Calculated properties

MgSn2Sb2 (Cmc21) / r2SCAN+rVV10 / volume 28 A^3/atom
(211) tetragonal YNi₄Ge₂ surface (No. 136), no spin / r2SCAN meta-GGA / surface energy γ 1.6 J/m2
(101) orthorhombic Pd₂Zn surface (No. 62) / r2SCAN meta-GGA / surface energy γ 1.6 J/m2
trigonal SrCa₂P₂ (No. 164) / QSGW with the vertex / quasiparticle band gap from QSGW including vertex corrections 2.82 eV / Eg^dir (QSGW + vertex) 3.13 eV
monoclinic Be₂Ge₂SbP₃ (No. 5) / BSE on r2SCAN / linear dichroism in Be K-edge XAS 1.48 Mb / Bethe-Salpeter exciton binding energy Eb of the first Be 1s absorption peak -2.7 eV
Sc6ZrS8 (Fm-3m) / r2SCAN meta-GGA / magnetic moment 0.0 μ_B/atom
Li2GeTe3 (Cmc21) / r2SCAN+rVV10 / mass density 4.31 g/cm^3 / ΔE vs. competing phases 38 meV/atom / cohesive energy of the solid 3.05 eV per atom
CaV3O7 (Pnma) / r2SCAN+U with independent particles and r2SCAN+U's gap / variation of the optical absorption onset with polarisation 0.14 eV / IPA optical dielectric constant 4.31 / absorption coefficient at 589 nm 0.00 per μm / photovoltaic efficiency limit for an absorber thickness of 30 nm 2.11 %
tetragonal Na₂NbF₆ (No. 136) / r2SCAN meta-GGA (remark: the magnetic order is undecided) / maximum local magnetic moment 0.47 μ_B / magnetisation μ0M 0.09 T / energy of the lowest non-ferromagnetic order relative to the ferromagnetic state 0.0 meV per magnetic atom
tetragonal Sc₃SiC (No. 127) / r2SCAN meta-GGA / theoretical bandgap 0.0 eV
tetragonal Sr₂Pd₄As₃ (No. 119) / r2SCAN meta-GGA / shear modulus of elasticity 33 GPa / Young's modulus 87 GPa
(110) orthorhombic Tl₂PdSe₂ surface (No. 55) / r2SCAN meta-GGA / surface energy γ 0.2 J/m2
Cu2CdGeTe2S2 (C2) / B3LYP / volume 26 A^3/atom
tetragonal Sc₂BC₂ (No. 139) / phonons alone in r2SCAN, at 300 K / mean free path of conduction electrons at 300 K with the r2SCAN meta-GGA 8.0 nm
rhombohedral CaTi(BO₃)₂ (No. 148), temperature: 300 / r2SCAN meta-GGA / phonon thermal conductivity along the c axis at 300 K from r2SCAN Boltzmann transport calculations 6.38 W m-1 K-1
Pd8AuTe2 (C2/m) / r2SCAN meta-GGA / mass density 11.65 g/cm^3 / ΔE vs. competing phases 9 meV/atom / cohesive energy of the solid 3.92 eV per atom / density of states at the Fermi level 0.47 per eV per atom